We ran r²SCAN+rVV10 on the reaction Ge-Ge + H2 → Ge-H + H-Ge of one molecule with one Ge-Ge bond in amorphous GeSe (at one 2.7 Å bond picked for a low transition state, with the attacked Ge bonded to 3 Se and 1 Ge, and the leaving Ge to 2 Se and 2 Ge at angles of 101°, 113° and 127° to the bond, with the molecule beside it, before it reacts) (remark: a learned potential made the glass; other bonds change too) and found that its Bader charge on the attacked Ge atom is 0.70 e, its Bader charge on the leaving Ge atom is 0.54 e, its Bader charge q of the attacking H from the incoming molecule is 0.01 e and its Bader charge q(H) of the transferred atom is -0.06 e.